First-principles data

Ba₂RuIrGa₆ [Fm3̄m] / DFT (r2SCAN) / cell parameter a 9.675 angstrom
As₃Se₄, Sb_As defect (site 1 of 2) in a sheet, substitution level 1/12 / GAM / E_vac − EF 4.29 eV
Fe₈Pt₂NiPd [C2/m] / mBEEF / near-Fermi-level density of states (DOS, window half-width ≈ 0.4 eV) 0.732 states/eV per atom / spin polarization near EF -58.98 % / max. atomic spin moment ms 2.941 μ_B
Mn₄FeNi₅ [C2/m] / HSEsol / theoretical bandgap 0.00 eV